Simulation summary

[r2SCAN] Sr2CoGe (space group R3m): cell volume per atom = 31 Å³ per atom
[PBEsol] CoPdSi₂ (space group No. 31), (2,2) superlattice: cell volume per atom = 13 Å³ per atom